Q: What does DFT-r2SCAN give for a La/ZnO(10-10) Schottky junction?
A: The interface energy is -8.58 J/m².